First-principles data

| Formula | Symmetry | Method | Modulus of elasticity in shear [GPa] | Elastic modulus [GPa] |
|---|---|---|---|---|
| Ir₇Fe | Fm3̄m, cubic | r²SCAN | 210 | 525 |
| In₂AgAsSe₂ | I4̄m2, tetragonal | r²SCAN | 17 | 47 |
| SnPd₅Se₂ | I4/mmm, tetragonal | r2SCAN+rVV10 | 36 | 90 |
| Bi₃Ni₂ | P6₃/mmc, hexagonal | r²SCAN | 22 | 60 |
| NiAs-type titanium monoantimonide | - | r²SCAN | 47 | 120 |
| MnMgCl₄ | R3̄m, rhombohedral | r2SCAN+U+rVV10 | 13 | 34 |
| Cu₂ThSi₂ | I4/mmm, tetragonal | r²SCAN | 80 | 202 |
| ZrNa₂Se₃ | C2/m, monoclinic | r²SCAN | 26 | 64 |